Q: What does a mean-field microkinetic model on rev-vdW-DF2 (worse than guessing on published processes) give for thermal ALD Ir on Ir(111), pulse sequence IrH(CO)4 → NH3 → H2 (doses: 10 Pa for 2 s then 100 Pa for 10 s then 100 Pa for 10 s, with 5 s purges) (remark: this model missed its lab check; the model has no sink for the precursor's carbon, so any that stays limits growth; unlimited, CVD-like growth from an endless supply of gas)?
A: The net Ir GPC at 100 °C is 4.7 atoms/nm².